Calculated properties

Q: What does rVV10 give for rhombohedral HfTiSnS6 (space group R3)?
A: The lowest optical phonon at the zone centre (negative if imaginary) is 47.34 cm⁻¹.

Task: estimate the HSE12s result for a neutral O interstitial in orthorhombic TiBr2I (space group Amm2) (32-atom cell).
Answer: calculated gap between filled and empty levels 1.467 eV

Q: What does DFT (LDA) give for tetragonal Ru3CoAl4 (space group P4/mmm)?
A: The density of states within about 0.4 eV of the Fermi level is 0.708 states/eV per atom.

Q: What does DFT-PBEsol give for the (110) tetragonal Mn3Ni2 surface (space group P4/mmm) (7.8 Å film) (remark: doubtful)?
A: The work function is 4.67 eV.

Q: What does DFT-PBEsol give for Pb substituting for Si (site 2 of 2) in MgBeSi2P4 (space group I-4) (1 in 10)?
A: The substitution energy is 1.30 eV.

Task: estimate the DFT-r2SCAN result for tetragonal SrAl2Te4 (space group P4/nbm).
Answer: calculated band gap 1.89 eV

Task: estimate the PET-MAD-S 1.6 (machine-learned potential) result for orthorhombic TaNb5W4Mo4 (space group Amm2).
Answer: volume 16.8 Å³/atom

Q: What does r2SCAN+rVV10 give for a nanosheet of monoclinic ZrVTe4 (space group P2/m) (1 layer) (remark: doubtful: it includes the strain energy of another functional's geometry)?
A: The energy of formation is -0.63 eV/atom.

Q: What does DFT-r2SCAN give for Sc4SeTe5 (space group C2/m)?
A: The lattice constant a is 17.78 Å, the lattice constant b is 4.059 Å and the lattice constant c is 8.279 Å.

Q: What does DD-RSH-CAM give for monoclinic ZrICl (space group Cm)?
A: The calculated band gap is 0.83 eV.

Task: estimate the BEEF-vdW result for orthorhombic TiMo3 (space group Immm) (remark: doubtful: it includes the strain energy of another functional's geometry).
Answer: energy of formation -0.13 eV/atom

Q: What does DFT-PBEsol give for substitutional Lu on the Sc site in trigonal Sc3Pd2In4 (space group P3) (1 in 9)?
A: The substitution energy is -0.01 eV.